Simulation summary

r²SCAN+U predicts that K2NiF4-type NiRb2F4 has an isochoric specific heat at 298 K of 0.518 J/(g K).